Computed values

NbScN2Br2, sheet
functional: PBE
remark: doubtful
ionization potential: 6.9 eV

orthorhombic titanium tin sulfide (TiSnS4) [Imma, No. 74], (110) surface, 7.5 Å film
functional: PBE
ionization potential: 6.1 eV

SnSSe, sheet
functional: HSE06
remark: doubtful
ionization potential: 6.6 eV

Bi2Sb2S3Te3 [Cm], (010) surface, 6.2 Å film
functional: r2SCAN
remark: doubtful: the cell's symmetry or starting geometry may have kept it from a lower structure
ionization potential: 5.0 eV